Formula; Space group; System; Functional; Remark; Result
tetragonal FeGeNi₆; P4/mmm, no. 123; -0.8% uniaxial strain along [001]; MACE-MPA-0 (machine-learned potential); -; "energy relative to the unstrained cell 0.319 meV/atom; uniaxial stress, positive in tension -1.131 GPa"
tetragonal NiV₇; I4/mmm, no. 139; -; MVS; -; density of states within about 0.2 eV of the Fermi level 0.889 states/eV per atom
hexagonal AsAuCa; P6̄m2, no. 187; +2.4% uniaxial strain along [1-100], other dimensions held; DFT-PBEsol; -; "reflectance at 589 nm 46.67 %; refractive index at 589 nm 3.676; extinction coefficient at 589 nm 2.389; refractive index at 193 nm 1.437; extinction coefficient at 193 nm 1.905"
orthorhombic Fe₂Mn; Cmcm, no. 63; -; DFT (r2SCAN); -; bulk modulus 322 GPa
monoclinic O₈Pb₂Zr₃; C2/m, no. 12; -; MN12-SX; doubtful: the k-points may have missed a band edge, or a crossing of bands; computed band gap 4.45 eV
hexagonal lanthanum oxide; P3̄m1, no. 164; +3% shear strain between [1-100] and [0001]; hybrid DFT (HSE06); doubtful; hole mass (harmonic mean over directions) 1.541 m_e
rhombohedral BaNiO₈S₂; R3̄, no. 148; -; MS0; -; largest spin moment on one atom 1.771 μB
monoclinic Ca₃Cu₃Ga₆SiSn₂; C2, no. 5; -; DFT (r2SCAN); -; "shortest distance from Ga to its first shell of neighbours 2.459 Å; longest distance from Ga to its first shell of neighbours 2.697 Å"
monoclinic AgAuK₂Se₂; C2/m, no. 12; -; DFT-PBEsol; -; "hole mass (harmonic mean over directions) 0.743 m_e; shear modulus (Hill average) 8.18 GPa; Young's modulus (Hill average) 20.96 GPa; Poisson's ratio (Hill average) 0.281; longitudinal speed of sound in a polycrystal 2.269 km/s"
tetragonal Al₈Sn; I4/mmm, no. 139; -; DFT-PBEsol; -; density of states within about 0.2 eV of the Fermi level 0.408 states/eV per atom
Hf4Si2CN; P-3m1; -; optB86b-vdW; -; formation energy -1.05 eV/atom
monoclinic B₄NiPd₇; Cm, no. 8; -; DFT-PBEsol; -; volume 12.1 Å³/atom
tetragonal C₂LuNi; P4/nmm, no. 129; -; r2SCAN+rVV10; -; computed band gap 0.00 eV
tetragonal MgO₃Zn₂; I4̄m2, no. 119; +2% biaxial strain in the (110) plane; PET-OMat-S (machine-learned potential); -; "energy relative to the unstrained cell 3.414 meV/atom; mean in-plane stress, positive in tension 2.158 GPa"
rhombohedral Nb₆Re; R3̄, no. 148; -; GFN1-xTB (tight binding); without LO-TO splitting; highest zone-center phonon frequency 182 cm-1
triclinic C₆H₅NO₂; P1̄, no. 2; at 0.5 GPa; DFT (LDA); -; computed band gap 3.19 eV